Calculated properties

- Na3TaSb2O9 in P-3m1: LDA volume 12 Å³/atom
- LuGa₂AlS₆ in R3: PET-MAD-S 1.6 (machine-learned potential) shear modulus (Hill average) 31.07 GPa, Young's modulus (Hill average) 83.32 GPa, elastic constant C11 139.7 GPa, elastic constant C12 74.37 GPa, elastic constant C13 55.69 GPa, elastic constant C33 136.8 GPa